With DFT (PBE), we obtain for trigonal Mo$_{2}$Ti$_{4}$BN (P-3m1, trigonal) a computed band gap E$_{g}$ of 0.0 eV. Calculations on rhombohedral In$_{2}$AlScO$_{6}$ (R3, rhombohedral) with DFT (PBEsol) yield an electron effective mass m* of 0.32 m_e.